Calculated properties

Compound; System; Theory; Remark; Result
gaseous SnCl2Br; name: bromodichlorotin; G0W0@ωB97X-D3(BJ)//ωB97X-D3(BJ); not checked against measurements; "ionisation energy of occupied level 1, counted from the highest, degenerate levels grouped 9.6 eV; ionisation energy of occupied level 2, counted from the highest, degenerate levels grouped 11.3 eV; ionisation energy of occupied level 3, counted from the highest, degenerate levels grouped 12.0 eV; ionisation energy of occupied level 4, counted from the highest, degenerate levels grouped 12.2 eV; ionisation energy of occupied level 5, counted from the highest, degenerate levels grouped 12.5 eV; ionisation energy of occupied level 6, counted from the highest, degenerate levels grouped 12.9 eV"
gaseous Ga(OEt)3; name: triethoxogallium; G0W0@ωB97X-D3(BJ)//ωB97X-D3(BJ); -; ionisation energy of occupied level 1, counted from the highest, degenerate levels grouped 10.3 eV